With r2SCAN meta-GGA, we obtain for Cu3Si (tricopper silicide) (space group Pmmn, orthorhombic) a 450 nm reflectance of 52 %, a 550 nm reflectance of 41 %, a 633 nm reflectance of 41 % and a 650 nm reflectance of 46 %.